Computed values

Within r2SCAN + spin-orbit coupling, electrons in Ca2MgO3 (Immm) is found to have a Seebeck coefficient at 300 K (doping 1e+18 per cm³) of -462 μV/K, a Seebeck coefficient at 300 K (doping 1e+19 per cm³) of -269 μV/K, a Seebeck coefficient at 300 K (doping 1e+20 per cm³) of -121 μV/K and a Seebeck coefficient at 300 K (doping 1e+21 per cm³) of -48 μV/K.

Holes in CuAuAl2Te4 (I-4) was studied in HSE06 + spin-orbit coupling, where its Seebeck coefficient at 300 K (doping 1e+18 per cm³) equals 457 μV/K, its Seebeck coefficient at 300 K (doping 1e+19 per cm³) equals 266 μV/K, its Seebeck coefficient at 300 K (doping 1e+20 per cm³) equals 106 μV/K and its Seebeck coefficient at 300 K (doping 1e+21 per cm³) equals 36 μV/K.

N-type conduction in davanite (TiK2Si6O15) was studied in r2SCAN + spin-orbit coupling (remark: The electrons are so heavy that they may hop rather than move in bands, which the calculation assumes), where its Seebeck coefficient at 300 K (doping 1e+18 per cm³) equals -748 μV/K, its Seebeck coefficient at 300 K (doping 1e+19 per cm³) equals -550 μV/K, its Seebeck coefficient at 300 K (doping 1e+20 per cm³) equals -351 μV/K and its Seebeck coefficient at 300 K (doping 1e+21 per cm³) equals -146 μV/K.

Within HSE06 + spin-orbit coupling, hole carriers in KNaTeO3·3H2O (P31c) is found to have a Seebeck coefficient at 300 K (doping 1e+18 per cm³) of 749 μV/K, a Seebeck coefficient at 300 K (doping 1e+19 per cm³) of 551 μV/K, a Seebeck coefficient at 300 K (doping 1e+20 per cm³) of 352 μV/K and a Seebeck coefficient at 300 K (doping 1e+21 per cm³) of 148 μV/K.

Within r2SCAN + spin-orbit coupling, electrons in RhNb3(PO4)6 (R3) (remark: The electrons are so heavy that they may hop rather than move in bands, which the calculation assumes) is found to have a Seebeck coefficient at 300 K (doping 1e+18 per cm³) of -720 μV/K, a Seebeck coefficient at 300 K (doping 1e+19 per cm³) of -521 μV/K, a Seebeck coefficient at 300 K (doping 1e+20 per cm³) of -323 μV/K and a Seebeck coefficient at 300 K (doping 1e+21 per cm³) of -125 μV/K.

Within HSE06 + spin-orbit coupling, electrons in rhombohedral Ca3SiO5 (R3m) is found to have a Seebeck coefficient at 300 K (doping 1e+18 per cm³) of -398 μV/K, a Seebeck coefficient at 300 K (doping 1e+19 per cm³) of -208 μV/K and a Seebeck coefficient at 300 K (doping 1e+20 per cm³) of -66 μV/K.

Within HSE06 + spin-orbit coupling, holes in In2S3 (R-3c) is found to have a Seebeck coefficient at 300 K (doping 1e+18 per cm³) of 625 μV/K, a Seebeck coefficient at 300 K (doping 1e+19 per cm³) of 428 μV/K, a Seebeck coefficient at 300 K (doping 1e+20 per cm³) of 235 μV/K and a Seebeck coefficient at 300 K (doping 1e+21 per cm³) of 81 μV/K.

N-type conduction in β-vanadium pentoxide (P2_1/m) was studied in HSE06 + spin-orbit coupling, where its Seebeck coefficient at 300 K (doping 1e+18 per cm³) equals -589 μV/K, its Seebeck coefficient at 300 K (doping 1e+19 per cm³) equals -391 μV/K, its Seebeck coefficient at 300 K (doping 1e+20 per cm³) equals -195 μV/K and its Seebeck coefficient at 300 K (doping 1e+21 per cm³) equals -62 μV/K.

Within r2SCAN + spin-orbit coupling, hole carriers in ZnCu2SiTeSe3 (Cm) (remark: The undoped crystal's own electrons and holes change the coefficient by 10 μV/K or more up to 10¹⁸ per cm³ at 600 K and up to 10¹⁹ at 900 K, and the second set's often at heavier doping and lower temperature too. Those values, of which some even have their sign reversed, hang on the gap, and on giving electrons and holes the same relaxation time. r2SCAN usually makes a gap too narrow. HSE06 gives these bands a gap of 1.27 eV) is found to have a Seebeck coefficient at 300 K (doping 1e+18 per cm³) of 451 μV/K, a Seebeck coefficient at 300 K (doping 1e+19 per cm³) of 262 μV/K, a Seebeck coefficient at 300 K (doping 1e+20 per cm³) of 121 μV/K and a Seebeck coefficient at 300 K (doping 1e+21 per cm³) of 73 μV/K.

Hole carriers in cesium tin fluoride (CsSnF3) (Pnma) was studied in r2SCAN + spin-orbit coupling, where its Seebeck coefficient at 300 K (doping 1e+18 per cm³) equals 656 μV/K, its Seebeck coefficient at 300 K (doping 1e+19 per cm³) equals 458 μV/K, its Seebeck coefficient at 300 K (doping 1e+20 per cm³) equals 263 μV/K and its Seebeck coefficient at 300 K (doping 1e+21 per cm³) equals 96 μV/K.

Within r2SCAN + spin-orbit coupling, hole carriers in C2H10Li2N2O8S2 (C2/c) (remark: The holes are so heavy that they may hop rather than move in bands, which the calculation assumes) is found to have a Seebeck coefficient at 300 K (doping 1e+18 per cm³) of 832 μV/K, a Seebeck coefficient at 300 K (doping 1e+19 per cm³) of 634 μV/K, a Seebeck coefficient at 300 K (doping 1e+20 per cm³) of 436 μV/K and a Seebeck coefficient at 300 K (doping 1e+21 per cm³) of 240 μV/K.

Within HSE06 + spin-orbit coupling, n-type conduction in barite-type barium selenate is found to have a Seebeck coefficient at 300 K (doping 1e+18 per cm³) of -409 μV/K, a Seebeck coefficient at 300 K (doping 1e+19 per cm³) of -218 μV/K and a Seebeck coefficient at 300 K (doping 1e+20 per cm³) of -71 μV/K.